compound, symmetry, case, theory, result
cubic BaYMg4, F-43m, -, r²SCAN, plasma frequency 3.25 eV; rms Fermi velocity 4.23 ×10⁵ m/s; resistivity times mean free path 20.6 ×10⁻¹⁶ Ω m²
rhombohedral CaRhF6, R-3, -, r²SCAN, hole mass (in the ab plane) 11 m_e; hole mass (along c) 14 m_e
CaAg3Sb2, Immm, -, r²SCAN, energy of formation -0.32 eV per atom
rhombohedral SrPdPtSn, R3m, 119Sn Mössbauer effect, r²SCAN, isomer shift against CaSnO3 or SnO2 (Sn) 1.54 mm/s; quadrupole splitting (Sn) -1.49 mm/s; field gradient Vzz (Sn) 18.0 ×10²¹ V/m²; field gradient's asymmetry (Sn) 0.00